Simulation summary

Cl/Si(001)-(2×1), band of the Ge-Cl stretch of Cl bonded to Ge (one mode per cell) at the reacting site before the step SiCl2(g) + Cl* → SiCl3* (at a surface Ge atom next to Si), lateral cell size 2.4 nm² by GGA-PBEsol → average bond length for the stretching mode 2.167 Å
baddeleyite-type ZrO<sub>2</sub> (P21/c) containing compensating V_O on 3.12% of the O sublattice and 12.5% Al (cation basis) that fills in turn neighboring cation planes whose normal is the polar phase's b axis, no external stress, supercell composition Zr<sub>28</sub>Al<sub>4</sub>O<sub>62</sub> by DFT-LDA (remark: not checked against measurements) → average ion-clamped dielectric constant ε<sub>∞</sub> 4.98
non-crystalline In–Ga–Zn oxide with [In]:[Ga]:[Zn] = 1:3:2, O atom (bonded to 2 Ga and 2 Zn; 3.81 Å from the defect) at interstitial H (charge -1; as a hydroxyl; nearest metals Ga at 2.4 Å, Zn at 2.5 Å, In at 3.1 Å, Ga at 3.4 Å and Zn at 3.7 Å) by HSE06 on r²SCAN geometries (remark: such values missed their lab check; a learned potential made the glass; it may ionize in a larger cell; metals trap two of the electrons, and in HSE06 such forms are almost never as stable as charge +1) → ¹⁷O quadrupole coupling C_Q (eQV_zz/h) 3.12 MHz
polar o-phase (Pca21) Hf<sub>0.75</sub>Zr<sub>0.25</sub>O<sub>2</sub> containing uncompensated O vacancies at a site concentration of 4.69%, fully relaxed, single Hf<sub>24</sub>Zr<sub>8</sub>O<sub>61</sub> SQS by r²SCAN+rVV10 → calculated density 9.383 g/cm³, effective frequency of the polar phonons 312 cm^-1
a-HfO<sub>2</sub> with an OH site density of 6.7 sites/nm², MoO2Cl2 adsorbed on a full inhibitor layer of aniline (bound by aniline + OH* → C6H6N* + H2O; 4.2 per nm²), lateral cell area: 1.19 nm² by r²SCAN+rVV10 (remark: one patch of a glass that a learned potential made) → nearest-neighbour distance from the molecule's O to inhibitor H 2.20 Å, precursor Mo height above the top non-hydrogen atom of the undisturbed layer -0.7 Å, Bader net charge of the adsorbate -0.09 e
F_i in a-Ga-Zn-O (Ga:Zn = 1:5), charge state -1, fluoride ion, F–Zn bond lengths 1.95, 2.02 and 2.21 Å by r2SCAN meta-GGA (remark: a learned potential made the glass) → highest defect-mode frequency in the harmonic, fixed-host approximation 418 cm^-1, q<sub>Bader</sub> of that F -0.80 e
SiO<sub>2</sub> (amorphous, 4.1 surface OH per nm²), C atom (in a molecule with no bond to the surface; bonded to H, C and 2 Co) of intact adsorbed dicobalt hexacarbonyl tert-butylacetylene, adsorbed at an areal density of 0.69/nm² by PBEsol ΔSCF on r²SCAN+rVV10 geometries (remark: its lab check passed, but had no case like this; one small patch, and a learned potential made the glass; the surface is metastable, as it has a lower form) → BE(C 1s) relative to E<sub>vac</sub> of the surface prior to adsorption (single-line experimental calibration) 289.73 eV
non-crystalline In–Ga–Zn oxide with [In]:[Ga]:[Zn] = 1:2:1, O atom (bonded to 1 In, 2 Ga and 1 Zn; 2.84 Å from the defect) at interstitial H (charge -1; as H on metal; nearest metals Zn at 1.7 Å, In at 2.0 Å, In at 2.6 Å, Zn at 3.0 Å and Ga at 3.1 Å) by r2SCAN meta-GGA (remark: such values missed their lab check; a learned potential made the glass; usually not the lowest form at this charge) → ¹⁷O quadrupole coupling C_Q (eQV_zz/h) 3.74 MHz, EFG asymmetry parameter η 0.54
zinc-blende InP in F-43m, Be on In's site, with the pure elements as reservoirs by HSE06 hybrid DFT (remark: not checked against measurements) → E<sub>form</sub> (E<sub>F</sub> at midgap) 0.56 eV, most stable charge state with the Fermi level at midgap -1 e, defect formation energy ΔH<sub>D</sub>,q (q = -1, E<sub>F</sub> = E<sub>V</sub>) 1.27 eV
clean Si(001)-2×1, strained by +3.0% in its plane, with its top layer of As, reaction 2 As (top layer) → As2(g) + a dimer vacancy (desorption of a group V dimer) at the two atoms of one dimer (bare As and bare As), 2.51 nm² slab cell by RPBE//r²SCAN+rVV10 (remark: not checked against measurements; for the first to leave a perfect terrace; no saddle was found) → E<sub>a</sub> 5.26 eV
Cl atom loss from gaseous TiCl<sub>2</sub>(OH) to form TiCl(OH) by CCSD(T)//ωB97X-D3(BJ) (remark: not checked against measurements) → 0 K bond dissociation energy 4.77 eV
electron-impact dissociative attachment of ClNO<sub>2</sub> gas forming NO<sub>2</sub> and Cl⁻ by B2GP-PLYP-D3(BJ)//ωB97X-D3(BJ) (remark: not checked against measurements) → thermodynamic threshold energy at 0 K -2.18 eV